Simulation summary

Formula; Space group; Functional; Result
PaBr4F; I4/m; r²SCAN+rVV10; "average Bader volume of Pa 18.4 Å3; average Bader volume of Br 40.1 Å3; average Bader volume of F 16.2 Å3"
V9GaGe2; Pmmm, No. 47; r2SCAN; formation energy from the elements -0.33 eV per atom
Sr5CaAs4; Immm; r²SCAN+rVV10; "number of 4s electrons per arsenic atom in filled states 1.8; barycentre of the filled part of the As 4s band referenced to the Fermi energy -9.86 eV; number of 4p electrons per arsenic atom in filled states 4.9; barycentre of the filled part of the As 4p band referenced to the Fermi energy -1.79 eV"
La4CuGa; P21/m, No. 11; r2SCAN; "average partial charge on lanthanum by Bader partitioning 0.80 e; average partial charge on copper by Bader partitioning -1.54 e; average partial charge on gallium by Bader partitioning -1.68 e"
KRuP; P4/nmm, No. 129; r²SCAN+rVV10; "CIELAB lightness 65; color coordinate a* -6; b* (CIELAB color) 5; CIE 1976 a,b chroma 8"
LiGa(SeO3)2; I-42d, No. 122; r2SCAN; "electron DOS effective mass 6.7 mₑ; effective density of states in the conduction band at room temperature 4.3e+20 cm^-3; energy separation between the two lowest conduction bands 0.00 eV; hole eff. mass 25 mₑ; hole density-of-states effective mass 24 mₑ; hole effective density of states (Nv) at room temperature 2.9e+21 cm^-3"
C6H4BCl3N2Se; C2/m; r²SCAN+rVV10; "electron DOS effective mass 5.3 mₑ; effective density of states in the conduction band at room temperature 3e+20 cm^-3; energy separation between the two lowest conduction bands 0.25 eV; hole eff. mass 3.0 mₑ; hole density-of-states effective mass 4.3 mₑ; hole effective density of states (Nv) at room temperature 2.3e+20 cm^-3"
C14H15NO3S; P21; r²SCAN + SOC; "SOC-induced valence-band spin splitting 0.00 meV; spin-splitting energy ΔE (CB) 0.00 meV"
La2Cu4AlGe3; P-4m2; r2SCAN; "CIELAB lightness 76; color coordinate a* -1; b* (CIELAB color) 2; CIE 1976 a,b chroma 2"
TmMgIn; P-62m, No. 189; r2SCAN; "orbital-resolved DOS at E_F for Tm 5d (eV⁻¹ per Tm atom) 0.24; orbital-resolved DOS at E_F for In 5s (eV⁻¹ per In atom) 0.002; orbital-resolved DOS at E_F for In 5p (eV⁻¹ per In atom) 0.093"
HAsTeO5; P21/c, No. 14; r²SCAN+rVV10; valence-band separation E_v1 − E_v2 0.00 eV
Rb4Pa3US12; Im-3m; r²SCAN+rVV10 shifted to the HSE06 gap; "n_∞ 2.65; electronic dielectric constant 7.01; real part of the complex refractive index at 589 nm 3.27; lowest photon energy with direct absorption coefficient α_dir ≥ 1 μm⁻¹ 1.81 eV; calculated absorption onset relative to the band gap 0.01 eV; lowest photon energy with direct absorption coefficient α_dir ≥ 10 μm⁻¹ 1.90 eV"